First-principles data

[r2SCAN on r2SCAN+rVV10 geometries] amorphous SiO2 bearing 4.1 OH groups per square nanometer, C atom (in C7H9O2Si; bonded to 3 H and O) of the adsorbed product of the step O-SiPh(OMe)2* + H2O → O-SiPh(OH)(OMe)* + MeOH (earlier: SiPh(OMe)3 binds at O-H and loses OMe as MeOH), at a coverage of 0.69/nm² (remark: one small patch, and a learned potential made the glass; the surface is metastable, as it has a lower form; the product may have lower forms): Bader charge of C (ground state) = 0.54 e, Bader charge of C (with the core hole, counting its charge) = -0.56 e, adsorbate's gain of Bader electrons with the core hole (which overstates the charge transfer) = 0.05
[r2SCAN on r2SCAN+rVV10 geometries] clean (0001) surface of ruthenium, C atom (bonded to H and 2 C, and to Ru of the surface; one of 2 alike) of intact adsorbed pyridine, at a coverage of 0.99/nm²: Bader charge of C (ground state) = -0.12 e, Bader charge of C (with the core hole, counting its charge) = -1.23 e, adsorbate's gain of Bader electrons with the core hole (which overstates the charge transfer) = 0.85
[r2SCAN on r2SCAN+rVV10 geometries] pristine TiN(100), C atom (bonded to 3 H and C; one of 3 alike) of intact adsorbed AlEt3, at a coverage of 0.86/nm² (remark: the hole is probably overscreened in this small cell): Bader charge of C (with the core hole, counting its charge) = -1.12 e, adsorbate's gain of Bader electrons with the core hole (which overstates the charge transfer) = 0.45
[r2SCAN on r2SCAN+rVV10 geometries] silicon (100) surface in the 2×1 reconstruction with one fluorine atom bonded to each dimer atom, C atom (bonded to H, N and C; one of 2 alike) of intact adsorbed pyridine, at a coverage of 0.85/nm² (remark: at best metastable, as a reacted form is lower; less sure, as electrons probably drifted into a level that the hole pulls down): Bader charge of C (with the core hole, counting its charge) = -0.72 e, adsorbate's gain of Bader electrons with the core hole (which overstates the charge transfer) = 0.44